DFT results

r²SCAN predicts that SrCa2Mg2In2 in R-3m has a zz component of the Sr electric-field-gradient tensor in its principal axis system of -1.35 ×10²¹ V/m², a quadrupole asymmetry parameter for strontium of 0.00, a Sr NQCC (absolute value) of 9.96 MHz, a highest pure quadrupole resonance frequency of strontium of 1.66 MHz, a zz component of the Ca electric-field-gradient tensor in its principal axis system of -0.17 ×10²¹ V/m² and a quadrupole asymmetry parameter for calcium of 0.00.
r²SCAN predicts that Pd6InSb2 in P-62m has a ⟨V_Bader⟩(Pd) of 17.3 Å3, a ⟨V_Bader⟩(In) of 15.2 Å3 and a ⟨V_Bader⟩(Sb) of 17.9 Å3.
r²SCAN gives TiNbCu4 in Immm a 3d-projected local density of states at the Fermi level per eV per titanium atom of 0.86, a 4d-projected local density of states at the Fermi level per eV per niobium atom of 0.81 and a 3d-projected local density of states at the Fermi level per eV per copper atom of 0.085.
r²SCAN+rVV10 predicts that C14H22Cd2N6O12 in P-1 has a 2p-projected electron count per N site in the occupied bands of 2.9, a mean energy of the filled nitrogen 2p states measured from the valence band edge of -5.50 eV, a 1s-projected electron count per H site in the occupied bands of 0.6 and a mean energy of the filled hydrogen 1s states measured from the valence band edge of -5.61 eV.
r²SCAN predicts that Tb2Ni3Si5 in Ibam has a mean imaginary part of the interband dielectric function from 800 to 2500 nm of 36.
r²SCAN predicts that Li2PdGa in F-43m has a lightness in the CIE L*a*b* color space of 93, an a* coordinate in CIELAB color space of -4, a CIE b* of 19 and a CIELAB chroma C* of 19.
r²SCAN predicts that Mn4GaSe8 in F-43m has an average Bader charge of Mn of 1.18 e, an average Bader charge of Ga of 1.07 e and an average Bader charge of Se of -0.73 e.
r²SCAN+rVV10 shifted to the HSE06 gap predicts that C2H2N6 in P21/c has a static index of refraction (electronic only) of 1.88, an optical dielectric constant of 3.53, a 589 nm refractive index of 1.93, a double refraction at long wavelengths of 0.623, a birefringence at 589 nm of 0.692 and a reciprocal dispersive power of 22.
r²SCAN+rVV10 gives C13H9NO6 in P-1 a 2p-projected electron count per C site in the occupied bands of 2.6, a mean energy of the filled carbon 2p states measured from the valence band edge of -5.13 eV, a 1s-projected electron count per H site in the occupied bands of 0.6, a mean energy of the filled hydrogen 1s states measured from the valence band edge of -5.60 eV, a 2p-projected electron count per O site in the occupied bands of 4.4 and a mean energy of the filled oxygen 2p states measured from the valence band edge of -3.95 eV.
r²SCAN gives La3Ir2B2N3 in I4/mmm a 5d-projected electron count per La site in the occupied bands of 1.5, an E_F-referenced center of mass of the occupied La 5d partial DOS of -2.99 eV, a 4f-projected electron count per La site in the occupied bands of 0.2, an E_F-referenced center of mass of the occupied La 4f partial DOS of -2.43 eV, a 5d-projected electron count per Ir site in the occupied bands of 7.8 and an E_F-referenced center of mass of the occupied Ir 5d partial DOS of -3.25 eV.
r²SCAN gives BaAu2Ga3 in P6/mmm a lightness in the CIE L*a*b* color space of 85, an a* coordinate in CIELAB color space of 0.00, a CIE b* of 5 and a CIELAB chroma C* of 5.
r²SCAN+rVV10 gives MgIn2Se2S2 in R-3m an electron eff. mass (ab plane) of 0.16 m₀ and an electron effective mass along c of 0.23 m₀.
r²SCAN predicts that NbAlB in Cmcm has a Drude plasma frequency of 4.75 eV, an RMS Fermi velocity of 5.35 ×10⁵ m/s, a ρλ of 12.6 ×10⁻¹⁶ Ω m², a smallest principal plasma frequency of 2.60 eV, a highest plasma frequency ω_p in any direction of 5.84 eV and a figure of merit ρλ along the optimal transport axis of 9.19 ×10⁻¹⁶ Ω m².
HSE gives NaIBr3 in P-1 a computed band gap of 2.57 eV.
r²SCAN+rVV10 gives PdTe2 in P-3m1 a 4d-projected electron count per Pd site in the occupied bands of 9.1, an E_F-referenced center of mass of the occupied Pd 4d partial DOS of -3.84 eV, a 5s-projected electron count per Te site in the occupied bands of 1.9, an E_F-referenced center of mass of the occupied Te 5s partial DOS of -11.71 eV, a 5p-projected electron count per Te site in the occupied bands of 4.1 and an E_F-referenced center of mass of the occupied Te 5p partial DOS of -3.50 eV.
r²SCAN+U predicts that SrCuCr2O8 in P-1 has a mean atomic volume of 12.5 Å^3/atom.
r²SCAN gives Mg2Rh3Sn2 in R3m a Drude plasma frequency of 4.81 eV, an RMS Fermi velocity of 5.36 ×10⁵ m/s, a ρλ of 12.3 ×10⁻¹⁶ Ω m², a smallest principal plasma frequency of 3.78 eV, a highest plasma frequency ω_p in any direction of 5.24 eV and a figure of merit ρλ along the optimal transport axis of 10.2 ×10⁻¹⁶ Ω m².
HSE predicts that IrF4 in P212121 has a computed direct gap E_g^dir of 2.20 eV.
r²SCAN predicts that Sc6IrAl5 in Cmmm has a 3d-projected local density of states at the Fermi level per eV per scandium atom of 0.40, a 5d-projected local density of states at the Fermi level per eV per iridium atom of 0.39 and a 3p-projected local density of states at the Fermi level per eV per aluminum atom of 0.10.
r²SCAN+U gives Ba2MnIrO6 in Fm-3m a K/μ of 1.99, a speed of longitudinal sound waves of 5.40 km s⁻¹, a shear-wave speed c_s of 2.96 km s⁻¹, an average sound velocity of 3.30 km s⁻¹, a θ_Debye of 412 K and a minimum phonon thermal conductivity of 1.1 W/m·K.
r²SCAN predicts that Ba5In2Ge in I4/mcm has a DOS at E_F of 0.49 per eV per atom.
r²SCAN predicts that Ca2Rh2GeSi in P4mm has a zz component of the Si electric-field-gradient tensor in its principal axis system of -0.33 ×10²¹ V/m² and a quadrupole asymmetry parameter for silicon of 0.00.
r²SCAN+rVV10 gives FrLaHgTe3 in Cmcm a mean atomic volume of 39.8 Å^3/atom.
r²SCAN+U+rVV10 predicts that Cs2CrCl4F2 in C2/m has a mean atomic volume of 25.3 Å^3/atom.